{"compound": "tetragonal C1 Ca1 Sm2 Sn1", "space_group": "No. 123", "method": "r²SCAN", "ρ_calc [g cm⁻³]": 6.24, "E_hull (compound itself excluded from the hull) [meV per atom]": 23, "DOS at E_F [per eV per atom]": 0.12}
{"compound": "trigonal Ge4 Mg3 O18 Te1 Zn4", "space_group": "No. 143", "method": "PBEsol", "ρ_calc [g cm⁻³]": 5.69}